{"formula": "TiN", "sg": "Fm-3m, cubic", "case": "cobalt impurity atoms dissolved, chemical potentials bounded by the elemental phases or spontaneous vacancy formation, competing compounds not considered", "xc": "optB86b-vdW on r2SCAN geometries", "remark": "not checked against measurements", "equilibrium E_a for interstitial diffusion from the ground-state site, Ti-rich [eV]": 4.17, "equilibrium E_a for interstitial diffusion from the ground-state site, N-rich [eV]": 6.12}